DFT results

Substitutional Si on the Ge site in α-quartz GeO₂ (μ_i = μ_i(pure element) for every species) was studied in r2SCAN with HSE06 band edges (remark: not checked against measurements), where its E_form (E_F at midgap) equals -3.69 eV and its most stable charge state with the Fermi level at midgap equals 0.00 e.

The Ar interstitial in beta-Si₃N₄ (μ_i = μ_i(pure element) for every species) was studied in rev-vdW-DF2 with HSE06 band edges (remark: a lower state may be missing; not checked against measurements), where its E_form (E_F at midgap) equals 3.04 eV and its most stable charge state with the Fermi level at midgap equals 0.00 e.

Interstitial C in Pb2ZrTiO6 [R3m] (with the pure elements as reservoirs) was studied in rev-vdW-DF2 with HSE06 band edges (remark: a lower state may be missing; not checked against measurements), where its E_form (E_F at midgap) equals 2.08 eV and its most stable charge state with the Fermi level at midgap equals 4 e.

Ta on Mg's site in rutile MgF2 [P42/mnm] (with the pure elements as reservoirs) was studied in HSE06 (remark: a hybrid suits this metal reservoir poorly; not checked against measurements), where its E_form (E_F at midgap) equals 3.84 eV, its most stable charge state with the Fermi level at midgap equals 2 e, its defect formation energy at the valence band maximum (q = +3) equals -8.71 eV, its defect formation energy at the valence band maximum (q = +2) equals -5.63 eV, its defect formation energy at the valence band maximum (q = +1) equals -0.51 eV and its defect formation energy at the valence band maximum (q = 0) equals 6.84 eV.

Substitutional Ge on the In site in InP (μ_i = μ_i(pure element) for every species) was studied in r2SCAN+rVV10 with HSE06 band edges (remark: not checked against measurements), where its E_form (E_F at midgap) equals 0.81 eV and its most stable charge state with the Fermi level at midgap equals 1 e.

Within r2SCAN with HSE06 band edges, substitutional As on the Zn site in ZnO (μ_i = μ_i(pure element) for every species) (remark: an unsure finite-size correction; not checked against measurements) is found to have an E_form (E_F at midgap) of 1.22 eV and a most stable charge state with the Fermi level at midgap of 3 e.

Within HSE06, the Ag interstitial in 3C-SiC [F4̄3m] (μ_i = μ_i(pure element) for every species) (remark: a lower state may be missing; not checked against measurements) is found to have an E_form (E_F at midgap) of 9.44 eV, a most stable charge state with the Fermi level at midgap of 1 e and a defect formation energy at the valence band maximum (q = +1) of 8.32 eV.

Substitutional Ag on the Al site in CuAu-ordered AlGaAs₂ (ordered structure, atoms exchanged with the bulk elements) was studied in r2SCAN with HSE06 band edges (remark: not checked against measurements), where its E_form (E_F at midgap) equals 2.77 eV and its most stable charge state with the Fermi level at midgap equals -1 e.

Within r2SCAN with HSE06 band edges, the Ni interstitial in tetragonal TiBaO₃ (μ_i = μ_i(pure element) for every species) (remark: the perfect host is probably unstable at 0 K; a lower state may be missing; not checked against measurements) is found to have an E_form (E_F at midgap) of 0.99 eV and a most stable charge state with the Fermi level at midgap of 2 e.

Within r2SCAN+rVV10 with HSE06 band edges, substitutional Co on the Ga site in GaSb (μ_i = μ_i(pure element) for every species) (remark: an unsure finite-size correction; not checked against measurements) is found to have an E_form (E_F at midgap) of 1.26 eV and a most stable charge state with the Fermi level at midgap of -1 e.

Interstitial Ar in alpha-quartz SiO2 [P3221] (with the pure elements as reservoirs) was studied in r2SCAN with HSE06 band edges (remark: a lower state may be missing; not checked against measurements), where its E_form (E_F at midgap) equals 3.08 eV and its most stable charge state with the Fermi level at midgap equals 0.00 e.

Within rev-vdW-DF2 with HSE06 band edges, substitutional Al on the Ge site in orthorhombic GeSe (μ_i = μ_i(pure element) for every species) (remark: not checked against measurements) is found to have an E_form (E_F at midgap) of -0.12 eV and a most stable charge state with the Fermi level at midgap of -1 e.